First-principles data

## Mg3Al2Se6 (space group R3, rhombohedral)
GGA-PBEsol results
reciprocal of the direction-averaged inverse hole effective mass: 1.392 m0
Hill-averaged shear modulus G_H: 14.83 GPa
Young's modulus (Voigt–Reuss–Hill average): 38.75 GPa
C11: 49.52 GPa
C12: 21.93 GPa

## CaTi2O5 (space group P-1), on the lattice of CaGe2O5
HSE results
remark: doubtful
reciprocal of the direction-averaged inverse hole effective mass: 1.286 m0

## N (space group C2/m), at 2 GPa
HSE06+D3 results
remark: doubtful
reciprocal of the direction-averaged inverse hole effective mass: 3.976 m0

## In3GaS4 (space group P3m1), on the lattice of In3GaSe4
rev-vdW-DF2 results
reciprocal of the direction-averaged inverse hole effective mass: 0.467 m0

## CaAt2 (space group P-3m1, trigonal), +3% biaxial strain in the (0001) plane, other dimensions held
LDA (VWN) results
reciprocal of the direction-averaged inverse hole effective mass: 0.638 m0

## AlAu3O6 (space group P-1, triclinic)
GGA-PBEsol results
remark: doubtful: it relaxed to a cell whose proportions differ from the given one's by over 8%
reciprocal of the direction-averaged inverse hole effective mass: 2.321 m0
Hill-averaged shear modulus G_H: 48.19 GPa
Young's modulus (Voigt–Reuss–Hill average): 129.7 GPa
Voigt-Reuss-Hill Poisson ratio ν_VRH: 0.346
aggregate compressional wave velocity V_P: 4.575 km s⁻¹

## LiH4PCO3 (space group P21/c), -2.4% uniaxial strain along [010]
r2SCAN+D3(BJ) results
remark: doubtful
reciprocal of the direction-averaged inverse hole effective mass: 4.646 m0

## Ag2CdZn3Ga2S8 (space group P1, triclinic), at 8 GPa
GGA-PBEsol results
reciprocal of the direction-averaged inverse hole effective mass: 0.458 m0